PBEsol predicts that the (001) surface of VSi2O6 (space group C2/c) (10.0 Å film) has an E_surf of 1.56 J m⁻².

PET-OMat-S (machine-learned potential) predicts that a (11-20)-oriented surface of hexagonal ScCuIn (space group P63/mmc) (6.7 Å film) has an E_surf of 1.28 J m⁻².

HSE06 predicts that the (10-10) surface of LiYCu2P2 (space group P-3m1) (6.8 Å film) (remark: doubtful: it includes the strain energy of another functional's geometry) has an E_surf of 1.51 J m⁻².

HSE06 predicts that a (110)-oriented surface of tetragonal AgCu3 (space group P4/mmm) (3.8 Å film) (remark: doubtful: it includes the strain energy of another functional's geometry) has an E_surf of 1.19 J m⁻².

r2SCAN gives the (100) surface of SrIrNiSb2 (space group P4/nmm) (9.1 Å film) an E_surf of 0.81 J m⁻².

MS0 gives a (110)-oriented surface of orthorhombic IrRh (space group Pmmn) (11.0 Å film) (remark: doubtful: it includes the strain energy of another functional's geometry) an E_surf of 2.59 J m⁻².

HSE06 predicts that the (100) surface of Ag8In (space group I4/mmm) (17.3 Å film) (remark: doubtful: it includes the strain energy of another functional's geometry) has an E_surf of 0.88 J m⁻².

r2SCAN+SOC gives a (11-20)-oriented surface of trigonal CsTlTe (space group P3m1) (7.5 Å film) an E_surf of 0.16 J m⁻².

HSE12s predicts that the (100) surface of Pt4Pd3Sb (space group I4/mmm) (9.9 Å film) (remark: doubtful: it includes the strain energy of another functional's geometry) has an E_surf of 1.53 J m⁻².

r2SCAN+rVV10 gives a (010)-oriented surface of monoclinic Li2Ba2ZrS5 (space group C2/m) (8.0 Å film) an E_surf of 0.71 J m⁻².

PBEsol gives a (110)-oriented surface of tetragonal Ni5Cu (space group P4/mmm) (6.9 Å film) an E_surf of 2.54 J m⁻².

HSEsol gives a (010)-oriented surface of orthorhombic Y3Zn2Al3 (space group Cmcm) (10.5 Å film) (remark: doubtful: it includes the strain energy of another functional's geometry) an E_surf of 1.09 J m⁻².

LDA predicts that a (110)-oriented surface of cubic TiIrCoSi (space group F-43m) (4.2 Å film) (remark: not the ground state; doubtful: it includes the strain energy of another functional's geometry) has an E_surf of 1.95 J m⁻².

HSE06 gives the (001) surface of BaIr4Ge6 (space group I-42m) (4.5 Å film) (remark: doubtful: it includes the strain energy of another functional's geometry) an E_surf of 1.34 J m⁻².

SevenNet-0 (machine-learned potential) predicts that a (10-10)-oriented surface of trigonal LiCrSe2 (space group P-3m1) (9.5 Å film) has an E_surf of 0.48 J m⁻².

PBEsol predicts that a (110)-oriented surface of cubic RuRhAl2 (space group Fm-3m) (6.3 Å film) has an E_surf of 2.51 J m⁻².

WC predicts that a (11-20)-oriented surface of rhombohedral ordered CdS0.5Te0.5 (space group R3m) (6.5 Å film) (remark: doubtful: it includes the strain energy of another functional's geometry) has an E_surf of 0.29 J m⁻².

r2SCAN predicts that a (010)-oriented surface of orthorhombic SrPtIn (space group Pnma) (9.1 Å film) has an E_surf of 0.85 J m⁻².

PET-OMat-S (machine-learned potential) gives the (010) surface of Zn5SSe2Te2 (space group Cm) (8.2 Å film) an E_surf of 0.24 J m⁻².

r2SCAN predicts that a (100)-oriented surface of orthorhombic KCaClBr2 (space group Cmcm) (8.4 Å film) has an E_surf of 0.39 J m⁻².

r2SCAN gives the (001) surface of BaZnCl4 (space group Pbcn) (10.2 Å film) an E_surf of 0.22 J m⁻².

HSE06 predicts that a (100)-oriented surface of tetragonal Zr2PdZn2 (space group P4/mbm) (10.0 Å film) (remark: doubtful: it includes the strain energy of another functional's geometry) has an E_surf of 1.62 J m⁻².

r2SCAN gives a (10-10)-oriented surface of hexagonal Ti3Nb3GeSi2 (space group P-62m) (5.9 Å film) an E_surf of 2.71 J m⁻².

HSE06 gives a (001)-oriented surface of monoclinic Ca4IrCu (space group C2/c) (10.6 Å film) (remark: doubtful: it includes the strain energy of another functional's geometry) an E_surf of 0.72 J m⁻².

r2SCAN predicts that a (001)-oriented surface of orthorhombic TiTaB3 (space group Cmcm) (7.7 Å film) has an E_surf of 3.85 J m⁻².

LDA predicts that the (110) surface of V2In (space group I4/mmm) (11.2 Å film) (remark: doubtful: it includes the strain energy of another functional's geometry) has an E_surf of 2.10 J m⁻².

r2SCAN gives a (11-20)-oriented surface of rhombohedral potassium hexafluorophosphate (KPF6) (space group R-3) (14.6 Å film) an E_surf of 0.13 J m⁻².

MACE-MPA-0 (machine-learned potential) predicts that a (0001)-oriented surface of rhombohedral RhCo4 (space group R-3m) (10.1 Å film) has an E_surf of 2.23 J m⁻².

HSE06 predicts that a (110)-oriented surface of monoclinic La8AgCu2 (space group C2/m) (5.0 Å film) (remark: doubtful: it includes the strain energy of another functional's geometry) has an E_surf of 0.79 J m⁻².

MACE-MPA-0 (machine-learned potential) predicts that a (100)-oriented surface of tetragonal LaAgSb2 (space group P4/nmm) (4.4 Å film) has an E_surf of 0.69 J m⁻².

HSE06 predicts that the (010) surface of Ti2N2S (space group Cmc21) (8.9 Å film) has an E_surf of 1.18 J m⁻².

r2SCAN predicts that a (001)-oriented surface of orthorhombic Zr2AuC (space group Cmcm) (4.7 Å film) has an E_surf of 1.59 J m⁻².